Calculated properties

monolayer ZrS2 on a polar monolayer of α-In2Se3-type In2Te3, 2×2 on √3×√3 cells, rotated by 30°, the polar layer strained to fit, the polar layer's dipole away from ZrS2, which lies on its sixfold side; HSE06 on r2SCAN+rVV10 geometries (remark: not checked against measurements); VBO (ZrS2 − polar layer) -1.204 eV; E_v of ZrS2 (vacuum level below the polar layer set to zero) -5.986 eV; conduction-band offset (CBO) of ZrS2 with respect to the polar layer -0.399 eV; ZrS2 CB edge vs. vacuum below the polar layer -3.978 eV
oxygen vacancy near the HfO2/Si(001) interface, 1.0 Å into the amorphous HfO2 from interface 2, the lower (001) face of Si against HfO2, total charge +1, reaction: H in the O vacancy → the vacancy + H on a nearby anion; r2SCAN meta-GGA (remark: one path at one site in one model; not checked against measurements); activation energy of the forward reaction 1.49 eV; reverse barrier 0.64 eV; energy difference between final and initial states, E_f − E_i 0.85 eV
iridium silicide IrSi (Pnma), diffusion of interstitial S, saddle limiting S diffusion in the (100) plane, S kicking out host Si, S near 3 Si and 2 Ir, host Si atoms off their lattice sites; r2SCAN meta-GGA; energy quantum of the softest of the three localised sulfur vibrations with the host held fixed 31 meV; second-lowest of the three local vibrational mode energies of S (host atoms fixed) 38 meV; highest vibrational mode energy ħω of S (host atoms fixed) 56 meV
gaseous LaCl3(py), name: trichloro(pyridine)lanthanum; G0W0@ωB97X-D3(BJ)//ωB97X-D3(BJ) (remark: not checked against measurements); binding energy of occupied level 1 counted down from the HOMO, degenerate levels counted once 10.7 eV; binding energy of occupied level 2 counted down from the HOMO, degenerate levels counted once 11.0 eV; binding energy of occupied level 3 counted down from the HOMO, degenerate levels counted once 11.1 eV; binding energy of occupied level 4 counted down from the HOMO, degenerate levels counted once 11.5 eV; binding energy of occupied level 5 counted down from the HOMO, degenerate levels counted once 11.9 eV; binding energy of occupied level 6 counted down from the HOMO, degenerate levels counted once 12.3 eV
α-cristobalite SiO2(101) surface with 4.9 single silanol groups/nm², reaction Ga-O-H* + InMe3 → Ga-O-InMe2* + CH4 (next cycle's ligand exchange; following O-H* + GaMe3 → O-GaMe2* + CH4 and then O-GaMe2* + H2O → O-GaMe(OH)* + CH4 and then O-GaMe(OH)* + H2O → O-Ga(OH)2* + CH4; the grafted Ga is bonded to one O and one OH of the surface), in-plane supercell area of 1.63 nm²; transition-state theory on rev-vdW-DF2//r2SCAN+rVV10 (remark: r2SCAN+rVV10 missed its lab check on barriers; the reference surface relaxed to a lower form; the starting fragment isn't quite the equation's); log10 of the reaction rate per free site (s⁻¹) from the gas phase at 1 Torr and 400 °C 4.2; log10 k for the surface reaction of the adsorbed reactant (k in s⁻¹, 100 °C) 9.5; log10 k for the surface reaction of the adsorbed reactant (k in s⁻¹, 200 °C) 10.2; log10 k for the surface reaction of the adsorbed reactant (k in s⁻¹, 300 °C) 10.7; log10 k for the surface reaction of the adsorbed reactant (k in s⁻¹, 400 °C) 11.0
zinc oxide ZnO (P63mc), V_Zn at the perfect basal screw dislocation, Burgers vector 1/3⟨11-20⟩, line along ⟨11-20⟩, core structure: shuffle set, in the middle of a six-membered ring, one defect per 12.9 Å of line; HSE06 on r2SCAN geometries (remark: the same calculation in r2SCAN missed its lab check in Si); defect–dislocation interaction energy, attraction counted as positive, Fermi energy 0.03 eV above the valence band edge 1.22 eV; defect–dislocation interaction energy, attraction counted as positive, Fermi energy 2.46 eV above the valence band edge 1.00 eV
amorphous In-Ga-Zn oxide (In:Ga:Zn = 3:1:1), In atom (bonded to 4 O at 2.01 to 2.08 Å), defect-free, quenched sample 8; r2SCAN meta-GGA (remark: such values missed their lab check, which had only other elements; a learned potential made the glass); ¹¹⁵In NMR quadrupolar coupling parameter C_Q -140 MHz; asymmetry parameter η of the electric field gradient tensor 0.48
α-PdCl2 (110) surface, reaction Pd(Me2amd)* + Cl* → Pd vacancy + PdCl(Me2amd)(g) (Me2amd = N,N'-dimethylacetamidinate) at a top Pd atom (originally bonded to 4 Cl), surface area of 1.55 nm² per cell; HSE06-D3(BJ)//r2SCAN+rVV10 (remark: not checked against measurements); E_des of the etch product 4.48 eV
clean Ta(110) surface, surface Ta atom (bonded to H and 10 Ta, and to As of the adsorbate; 0.1 Å above the adsorbate-free surface's top heavy atom; one of 2 alike) beside reacted AsH3 (split into As (on Ta) and 3 × H (on Ta)), adsorbate coverage of 0.81 per nm²; r2SCAN+rVV10 (remark: other products may be lower); interatomic distance between bonded Ta and H atoms 2.01 Å; smallest bond length d(Ta–Ta) 2.78 Å; max. Ta-Ta bond distance 3.54 Å; surface–adsorbate Ta–As bond length 2.53 Å
a-In-Ga-O (cation ratio In:Ga = 3:1), In atom (bonded to 5 O; 2.82 Å from the defect) at interstitial H (charge -1; as H on metal; nearest metals In at 1.8 Å, In at 2.1 Å, In at 2.3 Å, In at 2.8 Å and In at 3.5 Å); r2SCAN meta-GGA (remark: not checked against measurements; a learned potential made the glass; usually not the lowest form at this charge; without the cell's charged background, about 0.2 eV higher per unit of positive charge; with the core hole its sign may differ); In 1s BE shift (initial state only) vs. mean In BE of the defect-free film 0.23 eV; initial-state ΔBE(In 1s) vs. the same atom without the defect -0.01 eV
Si2CN4 (Aea2), Ir_{C}; DD-RSH-CAM; minimum Ir–C interatomic distance in charge state -4 1.93 Å; Ir off-site displacement, q = -4 1.82 Å
amorphous In-Ga-Zn oxide (In:Ga:Zn = 3:2:1), Ga atom (bonded to 5 O at 1.90 to 1.99 Å), defect-free, quenched sample 8; r2SCAN meta-GGA (remark: such values missed their lab check; a learned potential made the glass); ⁷¹Ga NMR quadrupolar coupling parameter C_Q 20.5 MHz; asymmetry parameter η of the electric field gradient tensor 0.38